DFT-PBE gives the (010) surface of Sn2Si3CGe4 in Imm2 (6.0 Å film) a work function of 4.8 eV. DFT-PBE predicts that a (100)-oriented film of Pd2Au3 (~8 Å thick ({211} of the parent cubic lattice)) has a work function of 5.0 eV. DFT-PBE gives the (11-20) surface of NiFe in P-6m2 (8.8 Å film) a work function of 4.3 eV. DFT-PBE gives a V_Ni^{×} center (13-fold site) in PtNiSi in P3m1 (supercell of 24 atoms) a density of states within about 0.4 eV of the Fermi level of 0.366 states/eV per atom. PBE+D3(BJ) gives a Se_S center (next to 2 Mo and 1 Ti) in TiMo2ReS8 in Pmm2 (1/16 substitution) a lattice constant a of 3.194 Å, a lattice constant b of 11.74 Å, a lattice constant c of 5.542 Å, a mean distance from the doped site to its 3 nearest neighbours of 2.527 Å and a change in volume per atom of 1.253 %. HSE06@PBE gives a (001)-oriented surface of ordered Hf0.5Zr0.5O2 in P-421m (12.9 Å slab) a theoretical band gap of 5.5 eV. DFT-r2SCAN gives the (010) surface of Al5InN6 in C2/m (8.9 Å film) an ionization energy of 4.6 eV. PET-OMat-S (machine-learned potential) gives ordered Sn0.0625Ge0.0625Si0.875 in Cm a longitudinal speed of sound in a polycrystal of 7.309 km/s, a transverse speed of sound in a polycrystal of 4.371 km/s and an elastic Debye temperature of 518.6 K. PET-OMat-S (machine-learned potential) gives a (100)-oriented surface of Co3Ni2Si10 in C2/m (10.9 Å slab) a surface energy of 1.7 J/m2. rigid-ion Morse (force field) gives the (11-20) surface of MgZn3O4 in R3m (6.5 Å film) a surface energy of 1.3 J/m2. DFT (LDA) gives a (100)-oriented surface of SnSi2CGe2 in Imm2 (3.6 Å slab) a surface energy of 0.8 J/m2. LDA+U gives a 2D slab of chromium(III) oxychloride in Pmmn (2L) an electron affinity of 5.5 eV. DFT-r2SCAN predicts that Al2InB3SbAs5 in Cm has a mean distance from Sb to its 3 nearest neighbours of 2.396 Å and a mean distance from As to its 3 nearest neighbours of 2.263 Å. DFT-PBEsol predicts that a (001)-oriented surface of CoPt in C2/m (13.3 Å slab) has a work function of 5.3 eV. DFT (LDA) gives a (100)-oriented surface of indium oxide in C2/m (19.3 Å slab) an electron affinity of 6.1 eV. As measured, In2O3 (Ia-3) has an electron affinity of 4.5 eV. DFT-PBEsol predicts that the (001) surface of ZrTi4N5 in I4/m (4.3 Å film) has a density of states within about 0.2 eV of the Fermi level of 0.465 states/eV per atom.